r2SCAN+rVV10 predicts that a slab model of the tetragonal ZrO$_2$ (001) surface (P42/nmc, free-standing, 2 cation layers) (both surfaces with 2 × (2 F in place of one O) per 26 Å² cell each, indexed to a 3.6 Å × 3.6 Å × 5.2 Å cell) (remark: not checked against measurements; the film left that phase as it relaxed, and what it became depends on the search) has an excess stress per surface in the direction of the 5.08 Å cell edge (positive values tensile) of -2.22 N/m, an excess stress per surface transverse to the 5.08 Å cell edge (positive values tensile) of 0.48 N/m and a magnitude of the excess stress σ$_{xy}$ per face (x along the 5.08 Å cell edge) of 0.01 N/m.